First-principles data

[vdW-DF-cx] spinel CdCr2Se4 (space group Fd-3m): lattice constant a = 10.730 Å [measured: a = 10.745 Å (spinel)]